| Formula | Space group | System | Functional | Remark | Net spin moment of the cell [μB] | Largest spin moment on one atom [μB] |
|---|---|---|---|---|---|---|
| 21R-SiC | R3m | Mn substituting for Si (site 1 of 7), 14.3% Mn | LDA | doubtful: the moment doesn't fit the electron count, so bands are partly filled on this k-mesh | 1.77 | 1.964 |
| cubic LiZrCoGe | F-43m, cubic | V_Co (q = 0), 32 atoms per supercell | LDA | doubtful | 0.000 | 0.000 |
| rhombohedral Sc3InS6 | R3, rhombohedral | As_S (site 2 of 2), 1 out of 24 | r²SCAN | - | 1 | 0.448 |
| FrLiHgSe2 | I-4m2 | Bi substituting for Se, 1 in 10 | r2SCAN+D3(BJ)-ATM | - | 1 | 0.364 |
| cubic nickel orthogermanate | Fd-3m, cubic | Pb_Ge, 1 out of 4 | LDA | - | 15.94 | 1.518 |
| 2H-YCuO2 | - | Ru_Y, 1 out of 8 | r²SCAN | - | 1 | 0.775 |
| RbMnSe2 | I-4m2 | neutral Se vacancy, 36-atom cell | HISS | - | 38 | 4.417 |
| tetragonal Sc2InAl2N5 | I4mm, tetragonal | Ti_Sc (site 2 of 2), 1 out of 10 | LDA | doubtful | 0.333 | 0.115 |